Calculated properties

| Formula | Case | Functional | Remark | ¹⁷⁷Hf isotropic hyperfine parameter a_iso [MHz] | Dipolar ¹⁷⁷Hf hyperfine coupling constant T (A∥ = a_iso + 2T) [MHz] |
|---|---|---|---|---|---|
| monoclinic hafnia | N(O)-N(O), charge +1, spin 1/2, on the O site with 3 Hf at a mean 2.08 Å and the O site with 3 Hf at a mean 2.08 Å, about C1 symmetry, nucleus: Hf with 6 O at 2.04 to 2.26 Å and 1 N at 2.19 Å, 3.04 Å from the atom with the most spin | DD-PBE0 on HSE06 geometries | the isotropic part lacks core polarization | 82.2 | 6.40 |